DFT results

compound, symmetry, method, remark, density of states within about 0.4 eV of the Fermi energy [states/eV per atom]
HfTa2C3, P-3m1, HSE, doubtful, 0.211